Computed values

## carbon solute at the Σ5 (210)[001] coincidence-site-lattice symmetric tilt boundary in bcc molybdenum, most stable interstitial site, one solute atom per 0.89 nm²
DFT (r2SCAN) results
remark: this method missed its lab check
segregation energy from interstitial solution in bulk molybdenum (negative when the solute is bound): -2.31 eV